Computed values

formula	space group	system	theory	remark	change in unrelaxed cleavage energy per Mn atom with respect to the pristine crystal [eV]	maximum traction under rigid separation (estimated at the r2SCAN peak-traction opening) [GPa]	relative change in peak traction compared with the pure crystal, estimated at the r2SCAN peak opening [%]
Rh	Fm-3m	cleavage through a sheet of Mn on Rh sites in the (111) plane, 4.0 Mn per nm² or 1 per 4 primitive cells of the plane, neutral cell, cut between atomic planes 2.19 Å apart	PBEsol on rescaled r2SCAN geometries	not checked against measurements	0.01	36.7	-3.1